DFT results

According to PET-MAD-S 1.6 (machine-learned potential), the Cl(C) defect in MAX-phase Mo2GaC (1/8 substitution) has a substitution energy of 2.30 eV.

At the DFT-LDA level, the I(Te) defect (next to 3 Mg and 1 Zn) in MgZn2SeTe2 (space group P3m1) (1/18 substitution) shows a substitution energy of 0.02 eV.

At the r2SCAN+SOC level, the Cd(Zn) defect (next to 2 Au, 6 Mg and 2 Zn) in Mg3Au2Zn4 (space group C2/m) (1/16 substitution) (remark: doubtful: it includes the strain energy of another functional's geometry) shows a substitution energy of 0.26 eV.

According to r2SCAN+SOC, a vanadium substitutional on Ti (next to 5 C and 1 N) in TiHfCN (space group P4mm) (1/12 substitution) (remark: doubtful: it includes the strain energy of another functional's geometry) has a substitution energy of 1.41 eV.

At the r2SCAN+rVV10+SOC level, the Zr(Al) defect in rhombohedral perovskite BiAlO3 (1/8 substitution) shows a substitution energy of 0.38 eV.

According to GGA-PBEsol, Sb substituting for Te (site 1 of 2) in Ge6S3SeTe2 (space group P1) (1 in 4) has a substitution energy of 0.60 eV.

At the GGA-PBEsol level, Ti substituting for Hf (site 1 of 3) in Hf5C4N (space group C2/m) (1 in 15) shows a substitution energy of 0.55 eV.

According to r²SCAN, the W(Sc) defect in Sc4Ir7Ge6 (space group Im-3m) (1/8 substitution) has a substitution energy of 4.34 eV.